Simulation summary

Q: What does DFT (PBEsol) give for wurtzite-type GaN with erbium substituted on 33.3% of the cation sites (stress-free, one quasi-random Ga32Er16N48 cell, lowest unconstrained path found for polarization reversal in 48 formula units) (remark: not checked against measurements)?
A: The ferroelectric switching barrier is 60.8 meV per formula unit.

Task: estimate the DFT (PBEsol) result for wurtzite GaN alloyed with Mg and Ta at 25% and 12.5% of the cation sites, respectively (stress-free, one quasi-random Ga30Mg12Ta6N48 cell, lowest unconstrained path found for polarization reversal in 48 formula units) (remark: not checked against measurements).
Answer: ferroelectric switching barrier 73.9 meV per formula unit

Task: estimate the DFT-LDA result for wurtzite-type GaN with indium substituted on 33.3% of the cation sites ((0001) film at -3% biaxial strain, one quasi-random Ga32In16N48 cell, uniform polarization reversal through the layered hexagonal structure) (remark: not checked against measurements).
Answer: ferroelectric switching barrier 632.4 meV per formula unit, energy of the switched state referenced to the as-built state, dopants staying on the same sites 0.1 meV per formula unit and spontaneous polarisation along c, taken as half the switched charge 140.1 μC cm⁻²

Q: What does DFT (PBEsol) give for wurtzite Al0.83Sc0.17N with La on 4.17% of the cation sites (stress-free, one quasi-random Al38Sc8La2N48 cell, lowest unconstrained path found for polarization reversal in 48 formula units) (remark: not checked against measurements)?
A: The ferroelectric switching barrier is 66.6 meV per formula unit.

Task: estimate the HSE06 on r²SCAN+rVV10 geometries result for Pca2₁ Hf0.5Zr0.5O2 with 6.25% Sc on cation sites, compensated by vacancies on 1.56% of O sites ((111) film at -1% biaxial strain, one quasi-random Hf15Zr15Sc2O63 cell, lowest unconstrained path found for polarization reversal in 32 formula units) (remark: not checked against measurements).
Answer: ferroelectric switching barrier 24.2 meV per formula unit

Task: estimate the r²SCAN+rVV10 result for Pca2₁ HfO2 with 3.12% Ca on cation sites, compensated by vacancies on 1.56% of O sites ((111) film at -1% biaxial strain, one quasi-random Hf31CaO63 cell, lowest unconstrained path found for polarization reversal in 32 formula units) (remark: not checked against measurements).
Answer: ferroelectric switching barrier 40.8 meV per formula unit

Task: estimate the HSE06 on r²SCAN+rVV10 geometries result for Si-doped polar orthorhombic Hf0.5Zr0.5O2 (Pca2₁) with Si on 6.25% of cation sites ((111) film at 0% biaxial strain, one quasi-random Hf15Zr15Si2O64 cell, uniform polarization reversal with the polar and spacer layers swapping roles) (remark: not checked against measurements; may be too low, as this method's own top may lie elsewhere; another path to the same state is lower).
Answer: ferroelectric switching barrier 21.2 meV per formula unit

Q: What does HSE06 on r²SCAN+rVV10 geometries give for polar orthorhombic HfO2 containing Si on 6.25% of cation sites and uncompensated V_O on 3.12% of O sites (stress-free, one quasi-random Hf30Si2O62 cell, lowest unconstrained path found for polarization reversal in 32 formula units) (remark: not checked against measurements; the saddle didn't fully converge; the path passes a structure below both polar states; the saddle is unconfirmed; a path that begins at a vacancy wasn't tried)?
A: The ferroelectric switching barrier is 66.2 meV per formula unit.

Q: What does DFT (PBEsol) give for wurtzite-type AlN with scandium substituted on 41.7% of the cation sites ((0001) film at +2% biaxial strain, one quasi-random Al28Sc20N48 cell, lowest unconstrained path found for polarization reversal in 48 formula units) (remark: not checked against measurements)?
A: The ferroelectric switching barrier is 23.9 meV per formula unit.

Q: What does DFT-LDA give for ZrO2:(In,Nb) in the polar Pca2₁ phase, on 12.5% and 12.5% of cation sites respectively (stress-free, one quasi-random Zr24In4Nb4O64 cell, uniform polarization reversal with oxygen crossing the cation planes, through Pbcm) (remark: not checked against measurements)?
A: The ferroelectric switching barrier is 118.8 meV per formula unit, the energy of the switched state referenced to the as-built state, dopants staying on the same sites is 2.1 meV per formula unit and the spontaneous polarisation along c, taken as half the switched charge is 66.5 μC cm⁻².

Task: estimate the DFT-LDA result for Pca2₁ HfO2 with 3.12% Ba on cation sites, compensated by vacancies on 1.56% of O sites ((001) film at -3% biaxial strain, one quasi-random Hf31BaO63 cell, uniform polarization reversal with oxygen crossing the cation planes, through Pbcm) (remark: not checked against measurements).
Answer: ferroelectric switching barrier 117.8 meV per formula unit, energy of the switched state referenced to the as-built state, dopants staying on the same sites -0.2 meV per formula unit and spontaneous polarisation along c, taken as half the switched charge 63.3 μC cm⁻²

Q: What does HSE06 on r²SCAN+rVV10 geometries give for Pca2₁ HfO2 with 3.12% Mg on cation sites, compensated by vacancies on 1.56% of O sites (stress-free, one quasi-random Hf31MgO63 cell, uniform polarization reversal with oxygen crossing the cation planes, through Pbcm) (remark: not checked against measurements)?
A: The ferroelectric switching barrier is 187.5 meV per formula unit.

Q: What does HSE06 on r²SCAN+rVV10 geometries give for Hf0.5Zr0.5O2:(Lu,Ta) in the polar Pca2₁ phase, on 12.5% and 12.5% of cation sites respectively (stress-free, one quasi-random Hf12Zr12Lu4Ta4O64 cell, uniform polarization reversal with oxygen crossing the cation planes, through Pbcm) (remark: not checked against measurements)?
A: The ferroelectric switching barrier is 172.1 meV per formula unit.

Task: estimate the HSE06 on r²SCAN+rVV10 geometries result for wurtzite-type GaN with scandium substituted on 41.7% of the cation sites ((0001) film at +2% biaxial strain, one quasi-random Ga28Sc20N48 cell, lowest unconstrained path found for polarization reversal in 48 formula units) (remark: not checked against measurements).
Answer: ferroelectric switching barrier 58.1 meV per formula unit

Task: estimate the HSE06 on r²SCAN+rVV10 geometries result for cation–anion codoped Pca2₁ HfO2 (V on 3.12% of cation sites, N on 1.56% of anion sites) (stress-free, one quasi-random Hf31VO63N cell, uniform polarization reversal with oxygen crossing the cation planes, through Pbcm) (remark: not checked against measurements).
Answer: ferroelectric switching barrier 192.0 meV per formula unit

Q: What does r2SCAN meta-GGA give for Hf0.5Zr0.5O2:(Y,Ta) in the polar Pca2₁ phase, on 3.12% and 3.12% of cation sites respectively (stress-free, one quasi-random Hf15Zr15YTaO64 cell, uniform polarization reversal with oxygen crossing the cation planes, through Pbcm) (remark: not checked against measurements)?
A: The ferroelectric switching barrier is 160.6 meV per formula unit, the energy of the switched state referenced to the as-built state, dopants staying on the same sites is 0.8 meV per formula unit and the spontaneous polarisation along c, taken as half the switched charge is 68.8 μC cm⁻².

Task: estimate the r2SCAN meta-GGA result for Ti-doped polar orthorhombic Hf0.5Zr0.5O2 (Pca2₁) with Ti on 6.25% of cation sites ((001) film at +2% biaxial strain, one quasi-random Hf15Zr15Ti2O64 cell, uniform polarization reversal with the polar and spacer layers swapping roles) (remark: not checked against measurements).
Answer: ferroelectric switching barrier 2.7 meV per formula unit, energy of the switched state referenced to the as-built state, dopants staying on the same sites -0.3 meV per formula unit and spontaneous polarisation along c, taken as half the switched charge 38.7 μC cm⁻²

Q: What does DFT-LDA give for Ti-doped polar orthorhombic ZrO2 (Pca2₁) with Ti on 6.25% of cation sites ((001) film at +3% biaxial strain, one quasi-random Zr30Ti2O64 cell, uniform polarization reversal with oxygen crossing the cation planes, through Pbcm) (remark: not checked against measurements)?
A: The ferroelectric switching barrier is 129.1 meV per formula unit, the energy of the switched state referenced to the as-built state, dopants staying on the same sites is 0.2 meV per formula unit and the spontaneous polarisation along c, taken as half the switched charge is 73.9 μC cm⁻².

Task: estimate the DFT-LDA result for wurtzite GaN alloyed with Zn and Si at 4.17% and 4.17% of the cation sites, respectively (stress-free, one quasi-random Ga44Zn2Si2N48 cell, lowest unconstrained path found for polarization reversal in 48 formula units) (remark: not checked against measurements).
Answer: ferroelectric switching barrier 121.2 meV per formula unit

Task: estimate the r2SCAN meta-GGA result for wurtzite-type GaN with scandium substituted on 16.7% of the cation sites ((0001) film at +3% biaxial strain, one quasi-random Ga40Sc8N48 cell, uniform polarization reversal through the layered hexagonal structure) (remark: not checked against measurements).
Answer: ferroelectric switching barrier 306.4 meV per formula unit and energy of the switched state referenced to the as-built state, dopants staying on the same sites 0.0 meV per formula unit

Task: estimate the DFT (PBEsol) result for wurtzite-type ZnO with strontium substituted on 8.33% of the cation sites (stress-free, one quasi-random Zn44Sr4O48 cell, uniform polarization reversal through the layered hexagonal structure) (remark: not checked against measurements).
Answer: ferroelectric switching barrier 125.6 meV per formula unit, energy of the switched state referenced to the as-built state, dopants staying on the same sites 0.3 meV per formula unit and spontaneous polarisation along c, taken as half the switched charge 80.5 μC cm⁻²

Q: What does DFT-LDA give for Pca2₁ HfO2 with 3.12% Sr on cation sites, compensated by vacancies on 1.56% of O sites ((111) film at +2% biaxial strain, one quasi-random Hf31SrO63 cell, uniform polarization reversal through the tetragonal structure) (remark: not checked against measurements; the tetragonal structure is no minimum here, so the path may pass by others)?
A: The ferroelectric switching barrier is 45.4 meV per formula unit, the energy of the switched state referenced to the as-built state, dopants staying on the same sites is 17.5 meV per formula unit and the spontaneous polarisation along c, taken as half the switched charge is 47.2 μC cm⁻².

Q: What does DFT (PBEsol) give for wurtzite-type AlN with lutetium substituted on 33.3% of the cation sites ((0001) film at -1% biaxial strain, one quasi-random Al32Lu16N48 cell, uniform polarization reversal through the layered hexagonal structure) (remark: not checked against measurements)?
A: The ferroelectric switching barrier is 346.7 meV per formula unit, the energy of the switched state referenced to the as-built state, dopants staying on the same sites is 2.1 meV per formula unit and the spontaneous polarisation along c, taken as half the switched charge is 114.2 μC cm⁻².

Q: What does HSE06 on r²SCAN+rVV10 geometries give for Hf0.25Zr0.75O2 in the polar orthorhombic phase (space group Pca2_1, No. 29) with uncompensated V_O on 6.25% of O sites (stress-free, one quasi-random Zr24Hf8O60 cell, uniform polarization reversal with oxygen crossing the cation planes, through Pbcm) (remark: not checked against measurements)?
A: The ferroelectric switching barrier is 143.7 meV per formula unit.

Task: estimate the DFT (PBEsol) result for polar orthorhombic (Pca21) HfO2 ((001) film at -1% biaxial strain, uniform polarization reversal through the tetragonal structure) (remark: not checked against measurements).
Answer: ferroelectric switching barrier 82.8 meV per formula unit and spontaneous polarisation along c, taken as half the switched charge 57.5 μC cm⁻²

Q: What does DFT-LDA give for HfO2:(Gd,Ta) in the polar Pca2₁ phase, on 3.12% and 3.12% of cation sites respectively (stress-free, one quasi-random Hf30GdTaO64 cell, uniform polarization reversal with oxygen crossing the cation planes, through Pbcm) (remark: not checked against measurements)?
A: The ferroelectric switching barrier is 158.7 meV per formula unit, the energy of the switched state referenced to the as-built state, dopants staying on the same sites is 0.1 meV per formula unit and the spontaneous polarisation along c, taken as half the switched charge is 67.3 μC cm⁻².

Task: estimate the DFT (PBEsol) result for wurtzite-type GaN with lanthanum substituted on 8.33% of the cation sites ((0001) film at -1% biaxial strain, one quasi-random Ga44La4N48 cell, lowest unconstrained path found for polarization reversal in 48 formula units) (remark: not checked against measurements).
Answer: ferroelectric switching barrier 82.7 meV per formula unit

Task: estimate the DFT (PBEsol) result for wurtzite-type Al0.67Sc0.33N with yttrium substituted on 8.33% of the cation sites ((0001) film at -2% biaxial strain, one quasi-random Al28Sc16Y4N48 cell, uniform polarization reversal through the layered hexagonal structure) (remark: not checked against measurements).
Answer: ferroelectric switching barrier 288.0 meV per formula unit and energy of the switched state referenced to the as-built state, dopants staying on the same sites 5.5 meV per formula unit

Task: estimate the r²SCAN+rVV10 result for Pca2₁ ZrO2 with 12.5% In on cation sites, compensated by vacancies on 3.12% of O sites (stress-free, one quasi-random Zr28In4O62 cell, uniform polarization reversal through the tetragonal structure) (remark: not checked against measurements).
Answer: ferroelectric switching barrier 28.8 meV per formula unit, energy of the switched state referenced to the as-built state, dopants staying on the same sites 27.0 meV per formula unit and spontaneous polarisation along c, taken as half the switched charge 40.4 μC cm⁻²

Q: What does r²SCAN+rVV10 give for polar orthorhombic HfO2 containing Zr on 50% of the cation sites in a planar arrangement, adjacent cation planes normal to the a axis being filled in turn (stress-free, Hf16Zr16O64 cell, uniform polarization reversal through the tetragonal structure) (remark: not checked against measurements)?
A: The ferroelectric switching barrier is 61.6 meV per formula unit, the energy of the switched state referenced to the as-built state, dopants staying on the same sites is 0.0 meV per formula unit and the spontaneous polarisation along c, taken as half the switched charge is 53.9 μC cm⁻².

Task: estimate the DFT (PBEsol) result for Pca2₁ ZrO2 with 6.25% Gd on cation sites, compensated by vacancies on 1.56% of O sites ((111) film at +2% biaxial strain, one quasi-random Zr30Gd2O63 cell, lowest unconstrained path found for polarization reversal in 32 formula units) (remark: not checked against measurements).
Answer: ferroelectric switching barrier 3.2 meV per formula unit

Q: What does DFT-LDA give for wurtzite-structure Al0.67Sc0.33N with 12.5% anion-site occupancy by oxygen and 4.17% charge-compensating metal-site vacancies (stress-free, one quasi-random Al30Sc16N42O6 cell, uniform polarization reversal through the layered hexagonal structure) (remark: not checked against measurements)?
A: The ferroelectric switching barrier is 63.4 meV per formula unit and the energy of the switched state referenced to the as-built state, dopants staying on the same sites is 22.0 meV per formula unit.